Computed values

Ca2Rh3Ni (R-3m)
functional: hybrid DFT (HSE06)
lowest zone-centre optic mode frequency (negative when imaginary): 100.8 cm⁻¹

MgCeSn (I4/mmm, no. 139), +2% biaxial strain parallel to (100)
functional: DFT (PBEsol)
lowest zone-centre optic mode frequency (negative when imaginary): 58.76 cm⁻¹

Cd2B (P-3m1, no. 164), in the unit cell of Mg2B
functional: DFT (PBEsol)
lowest zone-centre optic mode frequency (negative when imaginary): 32.09 cm⁻¹

RuSi (Immm)
functional: DFT (PBEsol)
lowest zone-centre optic mode frequency (negative when imaginary): 180.4 cm⁻¹

ordered Si0.25Ge0.75 (R3m, no. 160), +3% biaxial strain parallel to (0001), zero out-of-plane strain
functional: Tersoff (force field)
lowest zone-centre optic mode frequency (negative when imaginary): 76.51 cm⁻¹

Mo2PtS6 (C2/m, no. 12)
functional: r²SCAN+rVV10
lowest zone-centre optic mode frequency (negative when imaginary): 91.27 cm⁻¹

Ba2Zn2SiPb (P-6m2, no. 187)
functional: DFT (r2SCAN)
lowest zone-centre optic mode frequency (negative when imaginary): 45.66 cm⁻¹

AuNi2Zn (I-4m2, no. 119)
functional: DFT (r2SCAN)
lowest zone-centre optic mode frequency (negative when imaginary): 124.2 cm⁻¹